TiNb3Co8 (P3m1), Ta substituting for Nb (next to 12 Co and 4 Nb), 1 in 9 / r2SCAN+rVV10 (remark: doubtful: it includes the strain energy of another functional's geometry) / energy of substitution: -0.09 eV
AlAsGaSb (R3m), Mg_Ga center (next to 4 As), 1 in 8 / SevenNet-l3i5 (machine-learned potential) / energy of substitution: -0.51 eV
CoAg intermetallic (P3m1), Pb_Ag center (site 1 of 2), 1 in 18 / PBEsol (remark: doubtful) / energy of substitution: 1.10 eV
scandium indium aluminum nitride Sc₄InAlN₆ (P3m1), Cd_In center, 1 in 4 / PBEsol / energy of substitution: 1.62 eV